Calculated properties

1. Pb3Te2Se (P-3m1): HSE06 calculated E<sub>g</sub> 1.00 eV
2. 2H-barium manganite (P6<sub>3</sub>/mmc, No. 194): HSE06 calculated E<sub>g</sub> 3.97 eV
3. Dy<sub>4</sub>Ti<sub>3</sub>SnO<sub>14</sub> (R-3m, No. 166): HSE06 (remark: 4f levels left out) calculated E<sub>g</sub> 4.74 eV
4. skutterudite Rh<sub>2</sub>Ge<sub>3</sub>S<sub>3</sub>: G0W0 with spin-orbit coupling calculated E<sub>g</sub> 1.17 eV
5. rubidium gadolinium bromide Rb₃GdBr₆ (C2): HSE06 calculated E<sub>g</sub> 5.63 eV
6. RbMg<sub>4</sub>As<sub>2</sub>P (P4/mmm, No. 123): evGW0 calculated E<sub>g</sub> 2.46 eV
7. Cu<sub>2</sub>AlBSe<sub>4</sub> (I-4, No. 82): an optimally tuned hybrid with spin-orbit coupling calculated E<sub>g</sub> 2.80 eV
8. Lu<sub>2</sub>In (P6<sub>3</sub>/mmc, No. 194): r²SCAN calculated E<sub>g</sub> 0.00 eV
9. D022 HfGa3 (I4/mmm): r²SCAN calculated E<sub>g</sub> 0.00 eV
10. ordered KMg<sub>0.5</sub>Zn<sub>0.5</sub>F<sub>3</sub> (Fm-3m, No. 225): HSE06 calculated E<sub>g</sub> 8.35 eV
11. Mg<sub>16</sub>Ge<sub>7</sub>Si<sub>8</sub>CN<sub>32</sub> (Cm, No. 8): r2SCANh calculated E<sub>g</sub> 3.77 eV
12. Cu<sub>2</sub>HgSiTe<sub>2</sub>Se<sub>2</sub> (C2, No. 5): HSE06 calculated E<sub>g</sub> 0.80 eV